DFT results

| Crystal | Symmetry | Method | Calculated band gap (including any spin-orbit correction) minus the self-trapped electron level depth [eV] |
|---|---|---|---|
| TaVO₅ | Pnma | derived from HSE06, and from the study of self-trapping (r2SCAN+rVV10, with the carrier's self-interaction removed), with any spin-orbit correction | 2.47 |
| NaCaBiMoO₆ | P2₁ | derived from HSE06, and from the study of self-trapping (r2SCAN, with the carrier's self-interaction removed), with any spin-orbit correction | 1.48 |